| compound | symmetry | method | density of states within about 0.2 eV of the Fermi level [states/eV per atom] |
|---|---|---|---|
| orthorhombic palladium platinum nickel boride PdPtNi4B2 | Amm2 | WC | 0.661 |
| monoclinic intermetallic MgCuAgZn6 | Cm | r2SCAN+D3(BJ) | 0.242 |